DFT results

[GGA-PBE] Cd2Cr9Tb in P4/mbm: volume = 15.0 Å³/atom
[r2SCAN+D3(BJ)] CdMgCl4, 2D sheet, biaxially strained in plane by +0.75%: computed min. direct gap = 5.083 eV
[HSEsol] GaIn3S6 in R3: computed band gap = 1.24 eV
[LDA] Ni2Co4Ir in Cm: E_f = 0.04 eV per atom
[r²SCAN] NbTaCN in Pm, +2% equibiaxial strain in (001), other strain components zero: computed band gap = 0.00 eV
[PET-OMat-S (machine-learned potential)] Sn3GeO8 in Immm, [010], [100] shear strain component = +2.25%: ΔE vs. the undeformed cell = 1.969 meV atom⁻¹, shear stress = 2.331 GPa
[GGA-PBEsol] SnV2PbO6 in Fm-3m: unit-cell parameter a = 7.687 Å, crystallographic density D_x = 7.659 g/cm3, average nearest-neighbor distance = 2.081 Å
[GGA-PBEsol] Al3BiO6 in R3: directional harmonic mean hole mass ⟨1/m_h*⟩⁻¹ = 1.871 m_e